First-principles data

Y2In2S (R-3m)
functional: DFT-r2SCAN
volumetric mass density: 5.50 g/cm3
energy relative to competing phases: 197 meV/atom
energy of cohesion: 4.26 eV per atom
DOS(E_F): 0.53 per eV per atom

anatase-type ZrO2 (I41/amd), (101) surface
functional: DFT-r2SCAN
VBM depth below vacuum: 7.45 eV

Sr3Cu2Si3 (Cmcm)
functional: phonons alone in r2SCAN, at 300 K
conduction-electron mean free path at 300 K calculated with r2SCAN plus any correction for spin-orbit interaction: 3.6 nm
r2SCAN electron-phonon resistivity at 300 K, SOC-corrected where applicable: 77.58 μΩ-cm

Sc2MoO6 (P321)
functional: DFT-HSE06
calculated electronic band gap: 3.68 eV

Hf5N2(2 2 -1) surface (C2/c)
functional: DFT-r2SCAN
E_vac − E_F: 3.98 eV

GaSiTe (R-3m)
functional: DFT-HSE06
calculated lowest direct bandgap: 1.71 eV

Ho2SeS2 (Immm)
functional: DFT-r2SCAN
direction-averaged CLTE at 300 K (full QHA with r2SCAN): 7.6 ×10⁻⁶ K⁻¹
proportion of the positive part of the thermal expansion coefficient α at 300 K cancelled by phonons with Grüneisen parameter γ < 0, from the r2SCAN functional: 12 %

TlGa(SeO4)2 (P321)
functional: r2SCAN+rVV10
average volume per atom: 14.8 A^3/atom

Ni2Mo3O8 (P6_3mc)
functional: r2SCAN+U, with HSE06's ε∞
wavenumber of the highest vibrational mode at the Brillouin zone center with TO–LO splitting: 839 1/cm

ordered Mg0.5Zn0.5SiAs2 (I-4)
functional: DFT-r2SCAN
phononic thermal conductivity κ_ph parallel to the crystallographic a axis at 300 K from the BTE at the r2SCAN level: 16.32 W/mK
component of the lattice thermal conductivity tensor along b at 300 K (DFT-r2SCAN, BTE): 16.32 W/mK
phonon thermal conductivity along the c axis at 300 K from r2SCAN Boltzmann transport calculations: 16.41 W/mK
mean free path above which phonons carry half of the heat at 300 K (Boltzmann transport, r²SCAN): 228.0 nm
direction-averaged phonon thermal conductivity of the isotopically pure crystal at 300 K from the Boltzmann transport equation with r2SCAN: 16.71 W/mK
relative weight of four-phonon processes in the scattering of heat-conducting phonons at 300 K (r2SCAN Boltzmann transport): 9.6 %

As2OS2 (P-1)
functional: Boltzmann equation in r2SCAN+rVV10
off-diagonal share of the lattice thermal conductivity at 300 K from r2SCAN Boltzmann transport: 11.00 %
ratio of κ_L in the most conductive direction to that in the least conductive at 300 K (Boltzmann transport, r²SCAN): 2.55
lattice thermal conductivity along the least conductive direction at 300 K (BTE, r2SCAN): 1.22 W/mK
mean relative spectral width of the phonon modes at 300 K from Boltzmann transport theory at the r²SCAN level: 2.40 %
isotropic average of the lattice thermal conductivity tensor at 300 K (Boltzmann transport, r2SCAN meta-GGA): 2.03 W/mK

SnIrO4 (Cmmm)
functional: DFT-r2SCAN
formation enthalpy: -1.31 eV per atom

Ag2MgSiS4 (I-42m)
functional: r2SCAN+rVV10
average volume per atom: 21.4 A^3/atom

CaSi2O5 (P-1)
functional: Boltzmann equation in r2SCAN
off-diagonal share of the lattice thermal conductivity at 300 K from r2SCAN Boltzmann transport: 11.00 %
ratio of κ_L in the most conductive direction to that in the least conductive at 300 K (Boltzmann transport, r²SCAN): 2.10
lattice thermal conductivity along the least conductive direction at 300 K (BTE, r2SCAN): 4.20 W/mK
mean relative spectral width of the phonon modes at 300 K from Boltzmann transport theory at the r²SCAN level: 1.30 %
average lattice thermal conductivity at 300 K (r2SCAN): 6.7 W/mK

Zn2MnTa2O8 (C2/c)
functional: DFT-r2SCAN
magnetic moment: 0.00 μB per atom

Hf2Hg (I4/mmm)
functional: r2SCAN, for the best-conducting or the mean polarisation
remark: above a zero of ε1 at 0.86 eV that is too damped to count
energy of the lowest-lying plasmon mode for the most conducting or the mean polarization: 13.66 eV

Ga2AlN3 (Cmc2_1)
functional: r2SCANh
remark: without LO-TO splitting
highest-frequency Γ mode without LO–TO splitting: 728 1/cm

Na3YSi6O15 (C2/m)
functional: DFT-HSE06
calculated electronic band gap: 6.51 eV

AgZn2AlTe4 (I-42m)
functional: r2SCAN+rVV10 with the gap of HSE06, with independent particles
max. principal optical refractive index extrapolated to zero photon energy: 2.74
effective single-oscillator energy: 4.9 eV

BaAu10Pb (I4_1/amd)
functional: DFT-r2SCAN
average volume per atom: 21.1 A^3/atom

ordered AgInSe0.5S1.5 (C2)
functional: strained cells' levels (r2SCAN, without spin-orbit coupling)
electron deformation potential: 4.2 eV

Cu(NH3)2(C2N3)2 (P21/c)
functional: r2SCAN+rVV10
remark: the magnetic order is undecided
max. atomic moment: 0.67 μ_B
saturation magnetization: 0.06 T
FM stabilisation energy against the most favourable competing order: 0.0 meV per magnetic atom

Li2Cd2O3 (R-3m)
functional: DFT-HSE06
calculated electronic band gap: 2.46 eV

K2Zr2O5 (Pnna)
functional: a fit to the RPA's screening (on r2SCAN's bands)
inverse screening length: 1.36 Å⁻¹